Simulation summary

[HSE06 hybrid DFT] SnS1.872O0.128 [P-3m1, #164], disordered solid solution: calculated energy gap = 2.44 eV